DFT results

Within DFT (r2SCAN), C<sub>2</sub>NS<sub>2</sub>Sc<sub>6</sub> [No. 12] is found to have a resistivity times mean free path along worst axis of 37.1 ×10⁻¹⁶ Ω m².
Ba2PdPt3As4 [P-4m2] was studied in DFT (r2SCAN), where its resistivity times mean free path along worst axis equals 66.5 ×10⁻¹⁶ Ω m².
Within DFT (r2SCAN), Ge<sub>2</sub>LuNi [No. 63] is found to have a resistivity times mean free path along worst axis of 24.5 ×10⁻¹⁶ Ω m².
Within DFT (r2SCAN), Co<sub>2</sub>FeW [No. 123] is found to have a resistivity times mean free path along worst axis of 17.3 ×10⁻¹⁶ Ω m² and a spin polarisation of current of -60 %.
Y2PtSi [Amm2] was studied in DFT (r2SCAN), where its resistivity times mean free path along worst axis equals 62.2 ×10⁻¹⁶ Ω m².
Within DFT (r2SCAN), MnV<sub>5</sub>W<sub>4</sub> [No. 123] is found to have a resistivity times mean free path along worst axis of 16.7 ×10⁻¹⁶ Ω m² and a spin polarisation of current of -10 %.
FeIr<sub>3</sub> [No. 47] was studied in DFT (r2SCAN), where its resistivity times mean free path along worst axis equals 13.7 ×10⁻¹⁶ Ω m².
Within DFT (r2SCAN), Ca<sub>3</sub>Ga<sub>3</sub>Pd [No. 12] is found to have a resistivity times mean free path along worst axis of 44.2 ×10⁻¹⁶ Ω m².